{"formula": "YIrBi(10-10) slab", "sg": "P-62m, hexagonal", "case": "6.6 Å thin film", "xc": "MS0", "work function φ [eV]": 3.1}
{"formula": "Zr3SnTe8", "sg": "P63mc", "case": "neutral Te vacancy (site 4 of 4), 24-atom cell", "xc": "DFT-PBEsol", "mean radial displacement of the defect's first coordination shell (positive outward) [Å]": -0.275, "maximum atomic displacement in the host lattice [Å]": 1.164}